Task: estimate the r2SCAN ΔSCF result for a platinum substitutional in cubic diamond (C) (charge +2, atom: C with 3 C at 1.50 to 1.51 Å and 1 Pt at 1.85 Å, 1.9 Å from the defect) (remark: such values missed their lab check; one k-point can split like atoms by about 0.3 eV; less sure, as charge may have moved towards the hole).
Answer: ΔEB(C 1s) relative to the perfect crystal 1.73 eV and final-state contribution to the C 1s core-level shift relative to the perfect crystal -0.53 eV

Task: estimate the HSE06 on r2SCAN+rVV10 geometries result for polar orthorhombic (Pca21) HfO2 with Ce on 12.5% of the cation sites ((001) film at -2% biaxial strain, one quasi-random Hf28Ce4O64 cell, uniform polarization reversal with the polar and spacer layers swapping roles).
Answer: calculated band-gap energy (at the transition state) 4.1 eV

Task: estimate the harmonic transition-state theory on rev-vdW-DF2 result for the reaction Al(C2H5)3* → Al(C2H5)2* + C2H5* on Al-terminated γ-TiAl(110) precovered with 8.8 CH3 per nm² (1.37 nm² cell) (remark: this method missed its lab check on clean surfaces' barriers; the layer has a lower arrangement that the search missed; the surface itself rearranges; the search may have missed a lower arrangement of the layer; may include a further rebuilding of the surface; the layer is metastable; may be too fast, as any rise to the separated fragments isn't counted).
Answer: log10 γ (reaction probability per gas-phase collision with the surface, no blocking by the layer, 300 °C) -13.8

Task: estimate the HSE06 hybrid DFT result for germanium incorporated on the aluminum sublattice adjacent to calcium incorporated on the aluminum sublattice in alpha-Al2O3 [#167] (charge -1, spin 1/2, about C3 symmetry, nucleus: Al with 6 O at 1.82 to 1.99 Å, 2.83 Å from the atom with the most spin, mean of 3 alike) (remark: this charge is never the stable one; the isotropic part lacks core polarization).
Answer: ²⁷Al isotropic hyperfine coupling constant -4.20 MHz and ²⁷Al anisotropic hyperfine constant b (A∥ = a + 2b) 0.48 MHz

Q: What does HSE06 + transition-state theory with r2SCAN prefactors give for interstitial H in amorphous Ga-Zn oxide (Ga:Zn = 2:1) (remark: a learned potential made the glass; the activation energy is too high, to judge by measurements)?
A: The σEa of the defect diffusion coefficient over samples, charge +1, 100 to 400 °C is 0.15 eV.

Task: estimate the DFT (PBEsol) result for a lone Y ad-atom on Al(111) (remark: the same calculation in r2SCAN+rVV10 missed its lab check on barriers).
Answer: activation energy for adatom hopping along the easiest direction 0.152 eV

Task: estimate the rev-vdW-DF2 result for CH3 on Si-terminated C54 TiSi2(111) with 5.9 preadsorbed I atoms per nm² (A = 1.36 nm²) (remark: the layer has a lower arrangement that the search missed).
Answer: Bader net charge Q_ads -0.62 e, work function shift upon adsorption -0.02 eV and harmonic ν_max of the adsorbate 3034 cm-1

Task: estimate the binary-encounter-Bethe (BEB) theory on G0W0 levels//ωB97X-D3(BJ) result for gaseous Mo(NtBu)2Me (name: bis(tert-butylimido)(methyl)molybdenum) (remark: not checked against measurements).
Answer: electron collisional ionisation rate coefficient in a Maxwellian plasma with kT_e = 2 eV 1.4e-15 m³/s, electron collisional ionisation rate coefficient in a Maxwellian plasma with kT_e = 3 eV 9.5e-15 m³/s, electron collisional ionisation rate coefficient in a Maxwellian plasma with kT_e = 5 eV 5.6e-14 m³/s and electron collisional ionisation rate coefficient in a Maxwellian plasma with kT_e = 10 eV 2.8e-13 m³/s

Task: estimate the r2SCAN+rVV10 result for the band of the symmetric Si-Cl stretch of Cl bonded to Si (mixed with the Ge-Si stretch of Si bonded to three Cl and Ge; one mode per cell) at the reacting site after the step SiCl2(g) + Cl* → SiCl3* (at a surface Ge atom next to Si) on Cl-covered Si(001)-2×1 (2.4 nm² cell) (remark: the product may have lower forms).
Answer: harmonic vibrational wavenumber ν̃ 509 cm-1

Q: What does r2SCAN meta-GGA give for cleavage through a sheet of Co on Ru sites in the (0001) plane of Ru [P63/mmc] (7.9 Co per nm² or 1 per 2 primitive cells of the plane, neutral cell, cut between atomic planes 2.13 Å apart, with Co on the relaxed surface after cleaving)?
A: The Co Bader charge is 0.17 e, the closest Co-Ru contact is 2.539 Å, the Co height above the topmost host atom is -0.01 Å and the local magnetic moment on Co is 1.94 μ_B.

Task: estimate the PBE0-D3(BJ) on r2SCAN+rVV10 geometries result for the reaction Si-O + CH3OH → Si-OCH3 + H-O of one molecule with one Si-O bond in BPSG (Si28B6P4O75 model, Si:B:P = 14:3:2) (attack on Si bonded to 4 O, cleaving one typical 1.6 Å bond to O that bridges 2 Si at 138°) (remark: the glass is a bond-switching model; a higher saddle may lie on the way).
Answer: calculated transition-state band gap at Γ 7.55 eV

Q: What does r2SCAN molecular dynamics give for one impact of a neutral 15 eV Ar atom on clean Si0.5Ge0.5(100)-p(2×2) surface with buckled dimers (perpendicular incidence, aimed at a spot 0.1 Å from the uppermost Si, trajectory missing an Si at 0.9 Å depth by 0.10 Å and an Ge at 3.1 Å depth by 1.97 Å, substrate temperature 0 K, depths below the highest host atom, negative above it) (remark: one trajectory, not a mean)?
A: The depth of the projectile at t = 61.9 fs is -0.34 Å, the depth of the projectile at t = 84.9 fs is -0.57 Å, the depth of the projectile at t = 126.9 fs is -1.18 Å, the depth of the projectile at t = 168.9 fs is -1.89 Å, the depth of the projectile at t = 210.9 fs is -2.83 Å and the depth of the projectile at t = 252.9 fs is -3.89 Å.

Task: estimate the DFT (PBEsol) result for the band of the symmetric Hf-O stretch of O bonded to two Hf and Mo (mixed with the antisymmetric Mo-F stretch of F bonded to Hf and Mo; Hf-O stretch of OH bonded to two Hf; one mode per cell) at the reacting site before the step O-MoF5* + H2O → O-MoF4(OH)* + HF (earlier: MoF6 binds at O-H and loses F as HF) on hydroxylated monoclinic HfO2(-111), with 2.3 terminal OH and 2.3 bridging OH per nm² (1.3 nm² cell) (remark: such values missed their lab check in r2SCAN+rVV10; other bonds also changed, which the equation doesn't show; less sure, as it couples to atoms that were held).
Answer: harmonic vibrational wavenumber ν̃ 418 cm-1

Task: estimate the r2SCAN ΔSCF on HSE06 geometries result for an O atom (bonded to 5 La at 2.37 to 2.90 Å; 6.0 Å from the defect's centre; 5.0 Å into the amorphous La2O3 from the other interface) at an O vacancy (charge 0; 3.5 Å into the amorphous La2O3 from the interface) in a stack of La2O3 on HfO2 (both amorphous) (remark: atoms' shifts narrowly missed their lab check; one small model of the interface; includes a wider rearrangement of the stack; atoms move off their sites; the atoms were relaxed in a higher electronic state).
Answer: O 1s chemical shift from the average binding energy in the bulk-like region of the amorphous La2O3 in the absence of the defect -0.13 eV

Q: What does harmonic transition-state theory on RPBE//rev-vdW-DF2 give for the HfSi(210) surface reaction CH3CH2C* → CH3CHC* + H* (Si-terminated slab, cell edges b < c < a)?
A: The log10(kf/s⁻¹) at 200 °C is 7.1, the log10(kf/s⁻¹) at 300 °C is 8.1, the log10(kf/s⁻¹) at 400 °C is 8.8 and the common logarithm of the rate constant of the back reaction in s⁻¹ per site, at 300 °C and unit coverages is 9.0.

Task: estimate the r2SCAN meta-GGA result for a Ga atom (bonded to 4 O and 1 H; to 4 O without the defect; 1.84 Å from the defect) at an O vacancy holding two H (charge 0; as two H on metals; the missing O was bonded to 1 In, 1 Ga and 2 Zn; nearest metals Zn at 1.9 Å, Zn at 2.0 Å, In at 2.2 Å, Ga at 2.3 Å and Ga at 3.6 Å) in amorphous oxide with a metal composition of In:Ga:Zn = 1:4:1 (remark: such values missed their lab check; a learned potential made the glass; includes a lasting rearrangement of the glass).
Answer: ⁷¹Ga quadrupolar coupling constant C_Q -13.6 MHz and EFG asymmetry parameter η 0.54

Q: What does r2SCAN meta-GGA give for fluorine at the symmetric [-111] tilt boundary Σ7 (321) of fcc copper (1.05 at/nm² of solute) (remark: this method missed its lab check)?
A: The E_seg at the most stable site (reference: most stable site in bulk Cu, negative = bound) is -1.05 eV.

Task: estimate the HSE06 on r2SCAN geometries result for an interstitial In atom in densified a-SiO2 (net charge +3, Fermi energy at midgap, cell average over ground-state sites) (remark: not checked against measurements; the glass is a bond-switching model).
Answer: solution energy with a gas-phase In atom as reference 2.75 eV

Task: estimate the r2SCAN+rVV10 result for the band of the bend of OH bonded to Si and Y (one mode per cell) at the reacting site before the step Y-O-H* + HfCl4 → Y-O-HfCl3* + HCl (earlier: YCp3 binds at O-H and loses Cp as CpH, then H2O replaces the grafted group's Cp with OH, releasing CpH (twice)) on hydroxylated α-cristobalite SiO2(101) (single silanols, 4.9 OH/nm²) (simulation cell of 1.6 nm²) (remark: one OH had gained or lost an atom beforehand, which the equation doesn't show; noisy force constants).
Answer: weight of the assigned motion in the band 78 %

Q: What does r2SCAN-D4//ωB97X-D3(BJ) give for the gas-phase dissociation Ru(vtms)(CO)4 → Ru(vtms)(CO)3 + CO (vtms: vinyltrimethylsilane) (remark: not checked against measurements)?
A: The BDE at 0 K is 1.40 eV.

Task: estimate the r2SCAN meta-GGA result for an O atom (bonded to 2 In and 1 Zn; to 2 In and 2 Zn without the defect; 3.13 Å from the defect) at interstitial H (charge -1; as a hydroxyl; nearest metals In at 2.4 Å, In at 2.7 Å, In at 2.7 Å, In at 3.3 Å and In at 3.4 Å) in In-Zn-O in the amorphous phase (In:Zn at. ratio 2:1) (remark: not checked against measurements; a learned potential made the glass; it may ionize in a larger cell; metals trap two of the electrons, and in HSE06 such forms are almost never as stable as charge +1; without the cell's charged background, about 0.2 eV higher per unit of positive charge; with the core hole its sign may differ).
Answer: O 1s BE shift (initial state only) vs. mean O BE of the defect-free film -0.40 eV and O 1s binding energy shift in the initial-state approximation, relative to the same atom without the defect -0.59 eV

Task: estimate the r2SCAN with HSE06 band edges result for the silver interstitial in alpha-AlF3 (remark: a lower state may be missing; the guest may have taken a host atom's site).
Answer: ZPL (h⁺ capture at q = -1) 8.89 eV, reorganization energy for hole capture by the q = -1 defect 3.00 eV and photoluminescence linewidth at 300 K for recombination of a valence-band hole with the defect in charge state -1 1.01 eV

Q: What does r2SCAN on HSE06 geometries give for interstitial N in wurtzite ZnO [P63mc] (charge 0, spin 1/2, about Cs symmetry, nucleus: O with 4 Zn at 1.95 to 1.98 Å, 2.99 Å from the atom with the most spin, mean of 2 alike)?
A: The ¹⁷O nuclear quadrupole coupling e²Qq/h is 1.15 MHz and the Voronoi spin population of the atom is 0.008 electrons.

Task: estimate the PBEsol ΔSCF on HSE06 geometries result for an O atom (bonded to 1 Zn at 1.92 Å and 2 In at 2.03 to 2.12 Å; 2.9 Å from the defect's centre; 5.9 Å into the amorphous In3GaZn2O8 from the interface) at an O vacancy with added N (charge +1; 7.0 Å into the amorphous In3GaZn2O8 from the interface) in a stack of amorphous Al2O3 on amorphous In3GaZn2O8 (remark: atoms' shifts narrowly missed their lab check; one small model of the interface; includes a wider rearrangement of the stack).
Answer: O 1s chemical shift from the average binding energy in the bulk-like region of the amorphous In3GaZn2O8 in the absence of the defect -0.21 eV, initial-state O 1s CLS vs. the mean line of the defect-free a-In3GaZn2O8 interior -0.20 eV and total minus initial-state O 1s BE shift, both measured from the mean line inside the amorphous In3GaZn2O8 with the defect absent -0.01 eV